Calculated properties

crystal	system	method	remark	thermochemical threshold energy at 0 K [eV]
the gas-phase ion-pair formation e⁻ + tBuBr → tBu⁺ + Br⁻ + e⁻	parent molecule: tert-butyl bromide	r²SCAN-D4//ωB97X-D3(BJ)	not checked against measurements	6.22
gas-phase dissociative ionization e⁻ + AlH2(nBu) → AlH(nBu)⁺ + H + 2 e⁻	-	r²SCAN-D4//ωB97X-D3(BJ)	not checked against measurements	9.48
gas-phase dissociative electron attachment e⁻ + Mn(MeCp)(CO) → Mn(CO)⁻ + MeCp	-	PBE0-D3(BJ)//ωB97X-D3(BJ)	not checked against measurements	2.71
gas-phase dissociative ionization e⁻ + HfH(vinyl)3 → HfH(vinyl)2⁺ + C2H3 + 2 e⁻	-	ωB97M-V//ωB97X-D3(BJ)	not checked against measurements	9.91
gas-phase dissociative ionization e⁻ + AlMe(SMe) → AlMe + SMe⁺ + 2 e⁻	-	PBE0-D3(BJ)//ωB97X-D3(BJ)	not checked against measurements	11.56
dissociative ionization of gaseous W(CO)5(PH3) to W(CO)4(PH3)⁺ + CO + 2e⁻ by electron impact	-	PBE0-D3(BJ)//ωB97X-D3(BJ)	not checked against measurements	9.81
gas-phase dissociative ionization e⁻ + SnH2Me2 → SnHMe2 + H⁺ + 2 e⁻	-	CCSD(T)//ωB97X-D3(BJ)	not checked against measurements	16.86
gas-phase dissociative ionization e⁻ + Cu(OEt) → Cu⁺ + OEt + 2 e⁻	-	PBE0-D3(BJ)//ωB97X-D3(BJ)	not checked against measurements; a structure keeps a stray imaginary mode	10.25
electron-attachment-induced dissociation of gaseous AlCl3(py) into AlCl2(py) and a free Cl⁻ ion	py: pyridine	PBE0-D3(BJ)//ωB97X-D3(BJ)	not checked against measurements	1.69
gas-phase dissociative ionization e⁻ + SbPhCl2 → SbPhCl + Cl⁺ + 2 e⁻	-	B2GP-PLYP-D3(BJ)//ωB97X-D3(BJ)	not checked against measurements	16.27
the gas-phase ion-pair formation e⁻ + PtHMe3 → PtMe3⁺ + H⁻ + e⁻	-	PBE0-D3(BJ)//ωB97X-D3(BJ)	not checked against measurements	8.16
reaction AlH(NH2)2(g) + e⁻ → Al(NH2)2⁺(g) + H(g) + 2e⁻	-	ωB97M-V//ωB97X-D3(BJ)	not checked against measurements	10.30
gas-phase EI fragmentation pathway PbOF + e⁻ → PbF + O⁺ + 2e⁻	-	CCSD(T)//ωB97X-D3(BJ)	not checked against measurements	16.18
gas-phase negative ion formation via e⁻ + AuBr2 → AuBr + Br⁻	-	CCSD(T)//ωB97X-D3(BJ)	not checked against measurements; includes a large, rough spin-orbit shift	-1.22
dissociative ionization of gaseous TiF2(OH)2 to TiF2(OH)⁺ + OH + 2e⁻ by electron impact	-	B2GP-PLYP-D3(BJ)//ωB97X-D3(BJ)	not checked against measurements	13.14
dissociative ionization of gaseous Ni(OH) to Ni + OH⁺ + 2 e⁻ by electron impact	-	PBE0-D3(BJ)//ωB97X-D3(BJ)	not checked against measurements; the double hybrid and the other functionals disagree	16.19